1. Gd2Sc2O [P4/mmm], at 8 GPa: r2SCAN meta-GGA net magnetic moment μ 2.90 μ_B/atom
2. Co3 Cr1 [Pmmn], lattice fixed to that of CrRu$_{3}$: GGA-PBEsol (remark: doubtful) net magnetic moment μ 0.36 μ_B/atom
3. double perovskite Sr$_{2}$NiWO$_{6}$ [I4/m], +1% uniaxial strain parallel to [001]: vdW-DF-cx net magnetic moment μ 0.20 μ_B/atom
4. CoAu7Si2 [I4/mmm]: LAK net magnetic moment μ 0.20 μ_B/atom